Computed values

Calculations on CuSnBaSe3 (space group P2_1/m, #11) with LDA (remark: doubtful: it includes the strain energy of another functional's geometry) yield a formation energy of -0.90 eV per atom. Calculations on C4H10F4PbS2 (space group P21/c) with r2SCAN+rVV10+SOC (remark: doubtful) yield a hole mass (harmonic mean over directions) of 7.948 m_e. With HSE06, we obtain for Zn4La3Si2 (space group P-62m, #189) (on the lattice of Sc3Zn4Si2) a calculated band gap of 0.00 eV. With AK13, we obtain for GaKFr2Cl6 (space group Fm-3m, #225) a mean electronic relative permittivity of 2.401, an onset of strong absorption (10 per μm) of 5.137 eV, a reflectance at 589 nm of 5.430 %, a refractive index at 589 nm of 1.608, an extinction coefficient at 589 nm of 0.000 and a refractive index at 193 nm of 1.893.